formula	space group	system	theory	result
Cs2KRbSe2	P-4m2	-	GGA-PBEsol	energy of formation -1.07 eV/atom
cubic Y₃GaC	Pm-3m	-	HSE06	energy of formation -0.63 eV/atom
HgGaAlSeTe3	P1	-	PET-OMAD-S (machine-learned potential)	lowest optical phonon at the zone centre (negative if imaginary) 38.34 cm⁻¹
monoclinic calcium peroxide	C2/c	uniaxial [010] strain of +3%, laterally clamped	DD-RSH-CAM	calculated smallest direct gap 7.965 eV
monoclinic RbNaNb₂O₆	Pm	with the lattice vectors of KNaNb₂O₆	TPSSh	calculated smallest direct gap 3.279 eV
trigonal NbWSiC₃	P3m1	+1.6% equibiaxial strain in (10-10), other strain components zero	r2SCAN+SOC	density of states within about 0.2 eV of the Fermi level 0.413 states/eV per atom; energy relative to the unstrained cell 10.56 meV/atom; mean in-plane stress, positive in tension 8.255 GPa
triclinic TiTeSe₂S₂	P-1	+1.2% equibiaxial strain in (100)	r2SCAN+D3(BJ)	lattice constant a 6.979 Å; lattice constant b 7.149 Å; lattice constant c 7.394 Å; density 4.586 g/cm³; mean distance to the nearest neighbour 2.528 Å; shortest distance from S to its first shell of neighbours 2.447 Å
RbCaAt3	P63/mmc	on the lattice of CsCaAt3	r2SCAN+D3(BJ)-ATM	mean electronic relative permittivity 3.555; long-wavelength refractive index (mean over directions) 1.885; birefringence (extraordinary less ordinary index) -0.004
Ti3TeO5	P31m	-	rVV10	hole mass (harmonic mean over directions) 2.044 m_e; shear modulus (Hill average) 21.76 GPa; Young's modulus (Hill average) 55.83 GPa; elastic constant C11 196.7 GPa; elastic constant C12 57.43 GPa
rhombohedral Ca₃Sb₂S₄Te₂	R-3m	-0.75% equibiaxial strain in (0001)	r2SCAN+D3(BJ)	volume 25.9 Å³/atom
hexagonal Ti₃GeN₂	P6₃/mmc	-	r²SCAN	energy of formation -1.51 eV/atom
hexagonal Ti₂Al	P6₃/mmc	-	r²SCAN	density 4.128 g/cm³; mean distance to the nearest neighbour 2.669 Å; lattice constant a 4.543 Å; lattice constant c 5.524 Å; mean distance from the Al site to its 11 nearest neighbours 2.834 Å